First-principles data

According to optPBE-vdW, rhombohedral NbZrP₂ in #160 has a formation energy per atom of -1.08 eV/atom.
According to PBEsol, monoclinic BiTeS in #12 (+2.4% [010] uniaxial strain) has an a-axis length of 14.90 angstrom, a lattice parameter b of 4.346 angstrom, a unit-cell edge length c of 5.662 angstrom, a crystallographic density Dx of 6.714 g/cm3, an average nearest-neighbor distance ⟨dNN⟩ of 2.728 angstrom and a shortest S nearest-neighbour distance of 2.689 angstrom.